Crystal & Case & Theory & Remark & Energy to transfer that O atom into the electrode [eV] \\
\hline
orthorhombic (Pca2_1) Hf0.5Zr0.5O2(001) ferroelectric capacitor with Hf(0001) electrodes at zero bias & 8 cation planes thick, ordered alloy, hcp Hf strained to fit the film, abrupt single-domain model, polarization counted from cubic fluorite, polarized from bottom to top, with one O moved from the film's outermost layer into the electrode at the top interface, one per 79 Å², neutral cell & RPBE on r2SCAN+rVV10 geometries & the same calculation in r2SCAN+rVV10 missed its lab check; the electrode is strained by up to 5.1% & -0.10 \\
polar o-phase (Pca21) HfO2(001) with RuAl(110) top and bottom contacts shorted together & 8 cation planes thick, CsCl-type RuAl strained to fit the film, abrupt single-domain model, polarization counted from cubic fluorite, polarized from bottom to top, with one O moved from the film's outermost layer into the electrode at the bottom interface, one per 79 Å², neutral cell & PBEsol on r2SCAN+rVV10 geometries & the same calculation in r2SCAN+rVV10 missed its lab check & 2.24 \\
short-circuited IrO2(100)/Pca2_1-HfO2(001)/IrO2(100) heterostructure with each electrode terminated by its O plane & 8 cation planes thick, rutile IrO2 strained to fit the film, abrupt single-domain model, polarization counted from cubic fluorite, polarized from bottom to top, with one O moved from the film's outermost layer into the electrode at the bottom interface, one per 79 Å², neutral cell & LDA on r2SCAN+rVV10 geometries & the same calculation in r2SCAN+rVV10 missed its lab check; the electrode is strained by up to 5.1%; includes a slide or shear of the stack; the film became distorted at an interface & 4.65 \\
CoSi2(001)/Pca2_1-HfO2(001)/CoSi2(001) junction in short circuit with Co termination of both electrodes & 8 cation planes thick, fluorite-type CoSi2 strained to fit the film, abrupt single-domain model, polarization counted from cubic fluorite, polarized from bottom to top, with one O moved from the film's outermost layer into the electrode at the bottom interface, one per 52 Å², neutral cell & PBEsol with a finer k-mesh on r2SCAN+rVV10 geometries & the same calculation in r2SCAN+rVV10 missed its lab check; the electrode is strained by up to 5.6% & 2.69 \\
short-circuited TiB2(0001)/Pca2_1-Hf0.5Zr0.5O2(001)/TiB2(0001) heterostructure with each electrode terminated by its Ti plane & 8 cation planes thick, ordered alloy, AlB2-type TiB2 strained to fit the film, abrupt single-domain model, polarization counted from cubic fluorite, polarized from bottom to top, with one O moved from the film's outermost layer into the electrode at the top interface, one per 79 Å², neutral cell & spin-polarized r2SCAN+rVV10 on geometries relaxed without spin & the same calculation in r2SCAN+rVV10 missed its lab check; includes a change in the film far from the defect & 6.82 \\